- a 6-atom Nb cluster on bare GaAs(110), lowest heaped or upright form: r²SCAN+rVV10 (remark: an atom lies within the surface) shortest Nb-Nb distance within the cluster 2.50 Å, shortest distance to a surface As atom 2.56 Å, net Bader charge on the cluster 3.79 e, net Hirshfeld spin moment on the cluster 0.2 μB, adhesion energy against the free cluster frozen in this shape (positive if bound) 13.14 eV
- Nb_6 cluster on 1L-WS2, lowest-energy non-flat-lying structure: r²SCAN+rVV10 shortest Nb-Nb distance within the cluster 2.56 Å, shortest distance to a surface S atom 2.43 Å, net Bader charge on the cluster 2.12 e, net Hirshfeld spin moment on the cluster 1.8 μB, adhesion energy against the free cluster frozen in this shape (positive if bound) 6.63 eV
- niobium cluster (n = 4) on a bare alpha-phase Al2O3(0001) substrate, lowest-energy non-flat-lying structure: r²SCAN+rVV10 shortest Nb-Nb distance within the cluster 2.17 Å, shortest distance to a surface O atom 2.24 Å, net Bader charge on the cluster 0.87 e, net Hirshfeld spin moment on the cluster 1.9 μB, adhesion energy against the free cluster frozen in this shape (positive if bound) 6.33 eV
- 2-atom niobium cluster on the (111) surface of rhodium, most stable flat-lying geometry: GGA-PBEsol shortest Nb-Nb distance within the cluster 3.19 Å, shortest distance to a surface Rh atom 2.29 Å, net Bader charge on the cluster 1.80 e, net Hirshfeld spin moment on the cluster 0.0 μB, adhesion energy against the free cluster frozen in this shape (positive if bound) 13.12 eV
- Nb_3 on unpassivated Si(100) p(2×2) (buckled-dimer reconstruction), lowest-energy non-flat-lying structure: r²SCAN+rVV10 (remark: may include a change of the surface itself; an atom lies within the surface) shortest Nb-Nb distance within the cluster 2.58 Å, shortest distance to a surface Si atom 2.46 Å, net Bader charge on the cluster 1.93 e, net Hirshfeld spin moment on the cluster 0.3 μB, adhesion energy against the free cluster frozen in this shape (positive if bound) 10.71 eV
- a 5-atom Nb cluster on Ti(0001), lowest flat-lying form: GGA-PBEsol (remark: the program warned about an electronic state; the slab's magnetism may be an artefact) shortest Nb-Nb distance within the cluster 2.65 Å, shortest distance to a surface Ti atom 2.53 Å, net Hirshfeld spin moment on the cluster 0.0 μB, adhesion energy against the free cluster frozen in this shape (positive if bound) 19.99 eV
- Nb ad-cluster of 6 atoms on a freestanding MoS2 sheet one layer thick, lacking one in 16 of its top S atoms, lowest-energy non-flat-lying structure: r²SCAN+rVV10 shortest Nb-Nb distance within the cluster 2.30 Å, shortest distance to a surface S atom 2.38 Å, net Bader charge on the cluster 2.41 e, net Hirshfeld spin moment on the cluster 0.0 μB, adhesion energy against the free cluster frozen in this shape (positive if bound) 9.32 eV
- a 6-atom Nb cluster on bare tetragonal W2N(001), of the β-Mo2N type, lowest heaped or upright form: GGA-PBEsol (remark: the surface is metastable, as it has a lower form) shortest Nb-Nb distance within the cluster 2.45 Å, shortest distance to a surface N atom 2.05 Å, net Bader charge on the cluster 1.94 e, net Hirshfeld spin moment on the cluster 0.0 μB, adhesion energy against the free cluster frozen in this shape (positive if bound) 23.55 eV